DFT results

* a single Ru adatom on Rh(111) under 3% of biaxial compression: transition-state theory on r2SCAN+rVV10 with PBEsol's prefactor (remark: not checked against measurements; the slab's magnetism may be an artefact; only a scale, as the barrier is under 3 kT) single-path hopping rate in the most favourable direction at 250 °C 2e+11 s⁻¹, single-path hopping rate in the most favourable direction at 400 °C 3.3e+11 s⁻¹
* gas-phase dissociative electron attachment e⁻ + ZnEt(OSiMe3) → Zn(OSiMe3)⁻ + C2H5: r2SCAN-D4//ωB97X-D3(BJ) (remark: not checked against measurements) thermochemical reaction threshold ΔE(0 K) 0.91 eV
* the gas-phase reaction Ag(hfac)(vtms) → Ag(hfac) + SiMe3(vinyl), hfac: hexafluoroacetylacetonato, vtms: vinyltrimethylsilane: ωB97M(2)//PBE0-D3(BJ) (remark: not checked against measurements) bond dissociation enthalpy (BDE) at 298 K 134.4 kJ mol⁻¹
* Si(001)-2×1 surface without adsorbates, band of the rock of PH2 bonded to Si (one mode per cell) at the reacting site after the step PH3(g) → PH2* + H* (at the two atoms of one dimer (bare Si and bare C)), cell area 2.4 nm²: GGA-PBEsol (remark: not checked against measurements; the product may have lower forms) IR intensity per cell with the field normal to the surface 0.2 km/mol
* the product complex of the gas-phase ligand exchange Pt(acac)2 + SiH2Cl2 → Pt(acac)Cl + SiH2ClOC(CH3)(CHC(CH3)(O)), singlet; acac: acetylacetonate: ωB97M-V//ωB97X-D3(BJ) (remark: not checked against measurements) ΔH_298 with respect to the isolated reactants -33.9 kJ mol⁻¹
* antiferrodistortive SrTiO<sub>3</sub>, Vac<sub>Sr</sub>–Vac<sub>O</sub> pair, charge +1, spin 1/2, on the O site with 4 Sr and 2 Ti at a mean 2.49 Å, about C1 symmetry, nucleus: Ti with 5 O at 1.76 to 1.93 Å, 1.93 Å from the atom with the most spin: HSE (remark: this charge is never the stable one; some of the distortion may be the host's own) p-projected spin magnetization within the atom's PAW sphere -0.004 electrons, d contribution to the site's PAW-sphere spin magnetisation -0.041 electrons
* hydroxylated m-ZrO<sub>2</sub>(-111) (4.5 μ-OH per nm²), band of the symmetric C-H stretch of CH3 bonded to Si (3 modes per cell) at the reacting site after the step O-H* + SiMe3(NMe2) → O-SiMe3* + HNMe2, cell area 1.3 nm²: rev-vdW-DF2 (remark: the product may have lower forms) mean bond length ⟨r⟩ of the stretching bonds 1.104 Å
* bare TiN(100), reaction [C2H3O2]* + RuCp2 → C5H5* + [C2H3O2]Ru(C5H5)* (RuCp2 = bis(cyclopentadienyl)ruthenium) at a full inhibitor layer of acetic acid (bound by AcOH → C2H3O2* + ½ H2; 5.6 per nm²), 1.78 nm² cell, gas at 10 Pa: transition-state theory on r2SCAN+rVV10 (remark: not checked against measurements; from a constrained structure, not a true saddle; the final products' energy is unknown; with estimated vibrations) log₁₀ of the net reaction rate per surface site (s⁻¹) at 150 °C, side reactions ignored -41.1, log₁₀ of the net reaction rate per surface site (s⁻¹) at 250 °C, side reactions ignored -33.2, log₁₀ of the net reaction rate per surface site (s⁻¹) at 350 °C, side reactions ignored -27.7
* β-Ga<sub>2</sub>O<sub>3</sub>, Hf<sub>Ga</sub> center, at the 4i position with 6 O nearest neighbours at 2.00 Å on average: r2SCAN with HSE06 band edges (remark: a further charge may be stable; this method missed its lab check) most positive stable charge 1 e, lowest thermodynamically stable charge state 0.00 e
* product complex (PC) for SiCl(CH<sub>3</sub>)<sub>3</sub> + N<sub>2</sub>H<sub>4</sub> → Si(CH<sub>3</sub>)<sub>3</sub>(NHNH<sub>2</sub>) + HCl (protolysis, gas phase), spin singlet: PBE0-D3(BJ)//ωB97X-D3(BJ) (remark: not checked against measurements) ΔH_298 with respect to the isolated reactants 10.6 kJ mol⁻¹
* Ba-substituted polar orthorhombic Hf<sub>0.75</sub>Zr<sub>0.25</sub>O<sub>2</sub> with Ba on 3.12% of cation sites and 1.56% of the O sites vacant to compensate it, zero stress, single Hf<sub>23</sub>Zr<sub>8</sub>BaO<sub>63</sub> SQS, single domain, axis 1 ∥ long axis, axis 3 ∥ P (fluorite reference): r2SCAN+rVV10 (remark: not checked against measurements) C<sub>11</sub> 380 GPa, C<sub>22</sub> 370 GPa, C<sub>33</sub> 371 GPa, C<sub>23</sub> 120 GPa, C<sub>13</sub> 111 GPa, C<sub>12</sub> 142 GPa
* S-for-Si substitution at the (101) twin boundary of MnP-structure NiSi, boundary loaded with 0.99 solute atoms per nm²: LAK + Landauer transport (remark: the same calculation in r2SCAN missed its lab check on pure metals' clean boundaries; a lower structure may exist; may not be converged) solute-induced increase in specific grain boundary resistance -0.080 fΩ m², areal resistance 1.67 fΩ m², R̄ 50.8 %, ballistic Landauer conductance per unit area 0.3039 ×10¹⁵ S/m²
* reaction TaH2Cp2* → TaHCp2* + H* on Si-terminated TaSi2(10-12): RPBE//rev-vdW-DF2 (remark: the barrier may be too low, as DFT didn't follow the whole path; the barrier may be far too high, as the path may not begin at the reactant's lowest pose) activation energy from the adsorbed reactant 0.81 eV
* CH2NH2 adsorbed on Mo/N-terminated β-Mo2N(001): RPBE//rev-vdW-DF2 (remark: the same calculation in rev-vdW-DF2 missed its lab check; the program warned about an electronic state) E<sub>form</sub> (ref. CH<sub>4</sub>(g), NH<sub>3</sub>(g), H<sub>2</sub>(g)) 0.88 eV
* gaseous NbF5(C2H4), name: (ethylene)pentafluoroniobium: ωB97X-D3(BJ) zero-point energy E<sub>ZP</sub> 1.788 eV
* SrHg intermetallic [Pm-3m]: r2SCAN + Boltzmann transport with electron-phonon scattering (remark: this method missed its lab check on Hall coefficients for a constant mean free path; may not be converged) ordinary Hall coefficient for ω<sub>cτ</sub> ≪ 1 at 295 K (R<sub>H</sub> < 0 for electrons) 0.083 ×10⁻¹⁰ m³/C, Hall mobility limited by electron-phonon scattering at T = 295 K 0.48 cm²/(V s)
* C [Fd-3m], Mn on C's site, charge +1, 2 unpaired electrons: HSE (remark: from a small supercell, whose images affect the defect strongly) isotropic on-site force constant of Mn 35.6 eV/Å²
* dissociation of adsorbed CH<sub>3</sub>OH into adsorbed CH<sub>3</sub> and OH on Si-terminated C49 TiSi<sub>2</sub>(021) (lattice parameters a < c < b): rev-vdW-DF2 (remark: a structure isn't fully relaxed; a lower path, on which other bonds change too, may exist) C-O bond length in the transition state (breaking bond) 2.17 Å, ν‡ (magnitude of the imaginary frequency, fixed slab) 176 1/cm, q<sub>Bader</sub>(ads) at the TS -0.60 e, zero-point energy correction to the forward activation energy -0.15 eV
* amorphous In-Zn oxide (In:Zn = 5:1), Zn atom (neighbours O at 1.84, 1.88 and 1.97 Å; nearest metal In at 3.20 Å; 3.71 Å from the defect) at interstitial H (charge +1; as a hydroxyl; nearest metals In at 2.4 Å, In at 2.5 Å, In at 2.6 Å, In at 2.8 Å and In at 3.3 Å): HSE06 on r2SCAN geometries (remark: such values missed their lab check; a learned potential made the glass) C_Q(⁶⁷Zn) 55.8 MHz, electric-field-gradient (EFG) asymmetry η 0.42
* EtSH adsorbed on amorphous HfO2 with 6.7 OH per nm², 0.84 intact molecules per nm²: r2SCAN+rVV10 (remark: not checked against measurements; one small patch, and a learned potential made the glass) adsorption energy (negative if bound) -0.96 eV
* dissociative (e,2e) ionization of gas-phase Zr(SiH<sub>3</sub>)<sub>4</sub> to SiH<sub>3</sub>⁺ and neutral Zr(SiH<sub>3</sub>)<sub>3</sub>: CCSD(T)//ωB97X-D3(BJ) (remark: not checked against measurements) thermochemical reaction threshold ΔE(0 K) 10.47 eV
* SnO<sub>2</sub>:Ce (P42/mnm, 3.12% of Sn sites, [Ce] = 8.6×10²⁰ cm⁻³), periodically repeated neutral dopants, lattice constants fixed at the undoped r2SCAN values, no SOC: r²SCAN (remark: not checked against measurements) number of free carriers each dopant contributes to the host bands 0.00
* polar orthorhombic (Pca21) Hf0.5Zr0.5O2 with Y on 6.25% of the cation sites and compensating vacancies on 1.56% of the O sites, clamped to the polar phase's (111) plane at -3% biaxial strain, in its own lowest orientation, one quasi-random Hf15Zr15Y2O63 cell: r2SCAN+rVV10 crystal volume per cation-sublattice site 32.80 Å³, (σ<sub>xx</sub> + σ<sub>yy</sub>)/2 with z along the plane normal, tensile positive -12.4 GPa
* Mg-substituted wurtzite ZnO (8.33% cation-site substitution), 0 GPa, Zn<sub>44</sub>Mg<sub>4</sub>O<sub>48</sub> quasirandom supercell, single configuration: r²SCAN (remark: not checked against measurements) ε<sub>11</sub>^S (static, ⊥ c) 8.38, static k value along c at fixed strain 9.27